Simulation summary

Task: estimate the r2SCAN-D4//ωB97X-D3(BJ) result for the gas-phase dissociative ionization e⁻ + YH(NEtMe)2 → YH(NEtMe)⁺ (rearranged) + NEtMe + 2 e⁻ (remark: not checked against measurements).
Answer: minimum energy thermochemically required for the reaction at 0 K 8.80 eV

Task: estimate the CCSD(T)//ωB97X-D3(BJ) result for the gas-phase ion-pair formation e⁻ + triaz → (CH3)2CHNNNC(CH3)2⁺ + H⁻ + e⁻ (parent molecule: the neutral radical of the 1,3-diisopropyltriazenido ligand) (remark: not checked against measurements).
Answer: minimum energy thermochemically required for the reaction at 0 K 8.69 eV

Task: estimate the B2GP-PLYP-D3(BJ)//ωB97X-D3(BJ) result for the gas-phase dissociative electron attachment e⁻ + Hf(OMe)3(OSiMe3) → Hf(OMe)2(OSiMe3) + OCH3⁻ (remark: not checked against measurements).
Answer: minimum energy thermochemically required for the reaction at 0 K 3.72 eV

Q: What does ωB97M-V//ωB97X-D3(BJ) give for the gas-phase ion-pair formation e⁻ + TeH(NHtBu) → TeH⁻ + NHtBu⁺ (rearranged) + e⁻ (remark: not checked against measurements)?
A: The minimum energy thermochemically required for the reaction at 0 K is 4.85 eV.